- Ta2MoN3 [P-62m]: DFT-r2SCAN bulk modulus 356 GPa
- WO(P2O7) [C2/m]: r2SCAN+rVV10 V/N 12.1 Å^3/atom
- δ′-SrSiO3 [P21/c]: DD-RSH-CAM with spin-orbit coupling theoretical electronic band gap 8.76 eV
- ordered In0.5Al0.5O [R-3m]: r2SCAN+rVV10 bulk modulus 172 GPa
- ordered In0.125Ga0.875As [F-43m]: DFT-HSE06 theoretical electronic band gap 1.14 eV
- (100)-oriented BaIn2SiSe6 surface [I422], against: water: HSE06, as a correction to r2SCAN+rVV10 HSE06 ionization potential 6.30 eV, E_vac − E_C (HSE06) 3.57 eV
- Mg3Ru(SO4)4 [Cmcm]: DFT-HSE06 theoretical E_gap with SO coupling 3.65 eV, density ρ 3.44 g/cm^3, energy above the lowest-energy combination of other phases 28 meV per atom
- LiPrO2 [P21/c]: r2SCAN+rVV10 (remark: 4f moments left out) magnetic moment per atom 0.00 μ_B/atom
- NbZnAl2 [I-4m2]: DFT-r2SCAN E_form -0.31 eV atom⁻¹
- Zn3Ga6Al4Ge3P16 [P-43n]: r2SCAN+rVV10 E_form -0.48 eV atom⁻¹
- NaBaScWO6 [F-43m]: TASK theoretical electronic band gap 3.26 eV
- (0001)-oriented KHf2TaN4 surface [P6_3mc]: DFT-r2SCAN E_surf 0.50 J/m^2